DFT results

Crystal & System & Method & Remark & Result \\
\hline
a-InGaO (In:Ga = 1:2) & O atom (neighbours Ga at 1.87 Å (which has 4 O), Ga at 1.91 Å (4 O), Ga at 1.93 Å (4 O)), non-defective cell, melt-quench realization 2, spectrum broadened by 1 eV, photon energies calibrated using the experimental ZnO peak & r²SCAN with half a core hole & such values missed their lab check; a learned potential made the glass & onset of the O K-edge absorption (where the cross-section reaches 0.25 Mb) 533.11 eV; centroid of the O K-edge absorption (over 528 to 548 eV) 539.13 eV; peak energy of the O K-edge absorption (1st of 2 peaks) 535.6 eV; peak energy of the O K-edge absorption (2nd of 2 peaks) 538.4 eV \\
a-InZnO (In:Zn = 1:2) & O atom (of a hydroxyl; neighbours Zn at 1.95 Å (which has 4 O), Zn at 1.97 Å (4 O), Zn at 2.03 Å (4 O); H at 1.028 Å; 1.03 Å from the defect) at interstitial H (charge +1; as a hydroxyl; nearest metals Zn at 2.3 Å, Zn at 2.4 Å, Zn at 2.6 Å, Zn at 2.6 Å and Zn at 2.6 Å), spectrum broadened by 1 eV, photon energies calibrated using the experimental ZnO peak & r²SCAN with half a core hole & such values missed their lab check; a learned potential made the glass & onset of the O K-edge absorption (where the cross-section reaches 0.25 Mb) 533.83 eV; centroid of the O K-edge absorption (over 528 to 548 eV) 540.36 eV; peak energy of the O K-edge absorption (1st of 2 peaks) 537.0 eV; peak energy of the O K-edge absorption (2nd of 2 peaks) 541.3 eV \\
amorphous Ga-Zn oxide (Ga:Zn = 5:1) & O atom (neighbours Ga at 1.87 Å (which has 5 O), Zn at 1.90 Å (3 O), Ga at 1.92 Å (6 O)), defect-free, quenched sample 4, 1 eV broadening, energy scale calibrated to ZnO's measured peak & r²SCAN with half a core hole & such values missed their lab check; a learned potential made the glass & onset of the O K-edge absorption (where the cross-section reaches 0.25 Mb) 532.69 eV; centroid of the O K-edge absorption (over 528 to 548 eV) 539.45 eV; peak energy of the O K-edge absorption (1st of 3 peaks) 535.3 eV; peak energy of the O K-edge absorption (2nd of 3 peaks) 540.4 eV; peak energy of the O K-edge absorption (3rd of 3 peaks) 546.8 eV \\
a-GaZnO (Ga:Zn = 1:1) & O atom (neighbours Ga at 1.83 Å (which has 4 O), Zn at 1.92 Å (3 O), Zn at 1.92 Å (4 O); 2.86 Å from the defect) at an O vacancy (charge 0; the missing O was bonded to 1 Ga and 2 Zn; nearest metals Ga at 1.5 Å, Zn at 1.6 Å, Zn at 1.7 Å, Zn at 3.5 Å and Zn at 3.6 Å), spectrum broadened by 1 eV, photon energies calibrated using the experimental ZnO peak & r²SCAN with a full core hole & such values missed their lab check; a learned potential made the glass & onset of the O K-edge absorption (where the cross-section reaches 0.25 Mb) 531.93 eV; centroid of the O K-edge absorption (over 528 to 548 eV) 538.79 eV; peak energy of the O K-edge absorption (1st of 4 peaks) 533.2 eV; peak energy of the O K-edge absorption (2nd of 4 peaks) 535.0 eV; peak energy of the O K-edge absorption (3rd of 4 peaks) 537.0 eV; peak energy of the O K-edge absorption (4th of 4 peaks) 543.5 eV \\
low-density amorphous InGaZnO4 (5.24 g/cm³) & O atom (neighbours Ga at 1.85 Å (which has 5 O), Zn at 1.85 Å (4 O), In at 2.11 Å (5 O)), non-defective cell, melt-quench realization 7, spectrum broadened by 1 eV, photon energies calibrated using the experimental ZnO peak & r²SCAN with a full core hole & such values missed their lab check; a learned potential made the glass & onset of the O K-edge absorption (where the cross-section reaches 0.25 Mb) 532.52 eV; centroid of the O K-edge absorption (over 528 to 548 eV) 538.34 eV; peak energy of the O K-edge absorption (1st of 3 peaks) 535.9 eV; peak energy of the O K-edge absorption (2nd of 3 peaks) 544.7 eV; peak energy of the O K-edge absorption (3rd of 3 peaks) 547.0 eV \\
a-InZnO (In:Zn = 1:1) & O atom (neighbours Zn at 2.11 Å (which has 4 O), In at 2.14 Å (6 O), In at 2.23 Å (5 O), In at 2.26 Å (5 O)), non-defective cell, melt-quench realization 7, spectrum broadened by 1 eV, photon energies calibrated using the experimental ZnO peak & LAK with a full core hole on r²SCAN geometries & such values missed their lab check; a learned potential made the glass & onset of the O K-edge absorption (where the cross-section reaches 0.25 Mb) 531.36 eV; centroid of the O K-edge absorption (over 528 to 548 eV) 538.24 eV; peak energy of the O K-edge absorption (1st of 3 peaks) 532.7 eV; peak energy of the O K-edge absorption (2nd of 3 peaks) 537.7 eV; peak energy of the O K-edge absorption (3rd of 3 peaks) 544.9 eV \\
a-InGaO (In:Ga = 1:5) & O atom (neighbours Ga at 1.83 Å (which has 4 O), Ga at 1.88 Å (4 O), Ga at 2.14 Å (5 O)), non-defective cell, melt-quench realization 2, spectrum broadened by 1 eV, photon energies calibrated using the experimental ZnO peak & LAK with a full core hole on r²SCAN geometries & such values missed their lab check; a learned potential made the glass & onset of the O K-edge absorption (where the cross-section reaches 0.25 Mb) 532.36 eV; centroid of the O K-edge absorption (over 528 to 548 eV) 538.51 eV; peak energy of the O K-edge absorption (1st of 2 peaks) 535.0 eV; peak energy of the O K-edge absorption (2nd of 2 peaks) 538.9 eV \\
a-GaZnO (Ga:Zn = 1:5) & O atom (neighbours Zn at 1.94 Å (which has 4 O), Zn at 2.01 Å (4 O), Zn at 2.02 Å (4 O), Zn at 2.03 Å (4 O)), non-defective cell, melt-quench realization 4, spectrum broadened by 1 eV, photon energies calibrated using the experimental ZnO peak & LAK with a full core hole on r²SCAN geometries & such values missed their lab check; a learned potential made the glass & onset of the O K-edge absorption (where the cross-section reaches 0.25 Mb) 531.61 eV; centroid of the O K-edge absorption (over 528 to 548 eV) 538.73 eV; peak energy of the O K-edge absorption (1st of 4 peaks) 533.5 eV; peak energy of the O K-edge absorption (2nd of 4 peaks) 538.7 eV; peak energy of the O K-edge absorption (3rd of 4 peaks) 542.3 eV; peak energy of the O K-edge absorption (4th of 4 peaks) 547.2 eV \\
amorphous In-Ga-Zn oxide (In:Ga:Zn = 2:3:1) & O atom (neighbours Ga at 1.92 Å (which has 4 O), Ga at 1.99 Å (5 O), In at 2.29 Å (5 O), In at 2.49 Å (5 O); 2.53 Å from the defect) at an O vacancy (charge +2; the missing O was bonded to 2 In and 2 Ga; nearest metals Ga at 2.1 Å, In at 2.3 Å, Ga at 2.4 Å, In at 2.7 Å and Ga at 3.3 Å), 1 eV broadening, energy scale calibrated to ZnO's measured peak & r²SCAN with half a core hole & such values missed their lab check; a learned potential made the glass & onset of the O K-edge absorption (where the cross-section reaches 0.25 Mb) 532.16 eV; centroid of the O K-edge absorption (over 528 to 548 eV) 538.52 eV; peak energy of the O K-edge absorption (1st of 2 peaks) 534.5 eV; peak energy of the O K-edge absorption (2nd of 2 peaks) 539.8 eV \\
a-GaZnO (Ga:Zn = 2:1) & O atom (neighbours Ga at 1.87 Å (which has 4 O), Ga at 1.88 Å (5 O), Zn at 1.96 Å (3 O)), non-defective cell, melt-quench realization 4, spectrum broadened by 1 eV, photon energies calibrated using the experimental ZnO peak & r²SCAN with a full core hole & such values missed their lab check; a learned potential made the glass & onset of the O K-edge absorption (where the cross-section reaches 0.25 Mb) 532.76 eV; centroid of the O K-edge absorption (over 528 to 548 eV) 538.58 eV; peak energy of the O K-edge absorption (1st of 2 peaks) 534.2 eV; peak energy of the O K-edge absorption (2nd of 2 peaks) 538.0 eV \\
In-Ga-Zn oxide (amorphous, 2:1:3 metal atomic ratio) & O atom (of a hydroxyl; neighbours In at 2.16 Å (which has 6 O), In at 2.20 Å (6 O), In at 2.36 Å (6 O); H at 0.975 Å; 0.98 Å from the defect) at interstitial H (charge +1; as a hydroxyl; nearest metals In at 2.5 Å, Zn at 2.6 Å, In at 2.6 Å, Zn at 2.7 Å and Zn at 2.8 Å), spectrum broadened by 1 eV, photon energies calibrated using the experimental ZnO peak & r²SCAN with half a core hole & such values missed their lab check; a learned potential made the glass & onset of the O K-edge absorption (where the cross-section reaches 0.25 Mb) 533.49 eV; centroid of the O K-edge absorption (over 528 to 548 eV) 539.86 eV; peak energy of the O K-edge absorption (1st of 3 peaks) 535.6 eV; peak energy of the O K-edge absorption (2nd of 3 peaks) 537.6 eV; peak energy of the O K-edge absorption (3rd of 3 peaks) 540.2 eV \\
amorphous In-Zn oxide (In:Zn = 2:1) & O atom (of a hydroxyl; neighbours In at 2.25 Å (which has 6 O), In at 2.29 Å (6 O), In at 2.30 Å (6 O); H at 0.983 Å; 0.98 Å from the defect) at interstitial H (charge +1; as a hydroxyl; nearest metals Zn at 2.4 Å, In at 2.5 Å, In at 2.6 Å, In at 2.7 Å and Zn at 2.8 Å), 1 eV broadening, energy scale calibrated to ZnO's measured peak & LAK with a full core hole on r²SCAN geometries & such values missed their lab check; a learned potential made the glass & onset of the O K-edge absorption (where the cross-section reaches 0.25 Mb) 533.65 eV; centroid of the O K-edge absorption (over 528 to 548 eV) 538.96 eV; peak energy of the O K-edge absorption (1st of 3 peaks) 535.5 eV; peak energy of the O K-edge absorption (2nd of 3 peaks) 537.3 eV; peak energy of the O K-edge absorption (3rd of 3 peaks) 544.7 eV \\
amorphous In-Ga oxide (In:Ga = 2:1) & O atom (neighbours Ga at 1.86 Å (which has 4 O), In at 2.11 Å (5 O), In at 2.11 Å (6 O); 2.78 Å from the defect) at an O vacancy (charge +2; the missing O was bonded to 3 In and 1 Ga; nearest metals In at 2.4 Å, Ga at 2.5 Å, In at 2.5 Å, In at 2.6 Å and Ga at 3.3 Å), 1 eV broadening, energy scale calibrated to ZnO's measured peak & LAK with a full core hole on r²SCAN geometries & such values missed their lab check; a learned potential made the glass; includes a lasting rearrangement of the glass & onset of the O K-edge absorption (where the cross-section reaches 0.25 Mb) 531.65 eV; centroid of the O K-edge absorption (over 528 to 548 eV) 538.44 eV; peak energy of the O K-edge absorption (1st of 4 peaks) 533.8 eV; peak energy of the O K-edge absorption (2nd of 4 peaks) 536.1 eV; peak energy of the O K-edge absorption (3rd of 4 peaks) 538.4 eV; peak energy of the O K-edge absorption (4th of 4 peaks) 542.1 eV \\
amorphous In-Ga-Zn oxide (In:Ga:Zn = 3:2:1) & O atom (neighbours Zn at 1.86 Å (which has 4 O), In at 2.07 Å (5 O), In at 2.09 Å (5 O); 1.98 Å from the defect) at an O vacancy (charge +2; the missing O was bonded to 2 In, 1 Ga and 1 Zn; nearest metals In at 2.5 Å, Zn at 2.5 Å, In at 2.6 Å, Ga at 3.1 Å and Ga at 3.1 Å), 1 eV broadening, energy scale calibrated to ZnO's measured peak & LAK with a full core hole on r²SCAN geometries & such values missed their lab check; a learned potential made the glass & onset of the O K-edge absorption (where the cross-section reaches 0.25 Mb) 531.71 eV; centroid of the O K-edge absorption (over 528 to 548 eV) 538.24 eV; peak energy of the O K-edge absorption (1st of 3 peaks) 533.9 eV; peak energy of the O K-edge absorption (2nd of 3 peaks) 536.6 eV; peak energy of the O K-edge absorption (3rd of 3 peaks) 543.1 eV \\
In-Ga-Zn oxide (amorphous, 1:2:1 metal atomic ratio) & O atom (neighbours Ga at 1.84 Å (which has 4 O), Zn at 2.00 Å (4 O), In at 2.07 Å (6 O)), non-defective cell, melt-quench realization 6, spectrum broadened by 1 eV, photon energies calibrated using the experimental ZnO peak & r²SCAN with a full core hole & such values missed their lab check; a learned potential made the glass & onset of the O K-edge absorption (where the cross-section reaches 0.25 Mb) 531.86 eV; centroid of the O K-edge absorption (over 528 to 548 eV) 538.56 eV; peak energy of the O K-edge absorption (1st of 3 peaks) 534.0 eV; peak energy of the O K-edge absorption (2nd of 3 peaks) 540.3 eV; peak energy of the O K-edge absorption (3rd of 3 peaks) 546.2 eV \\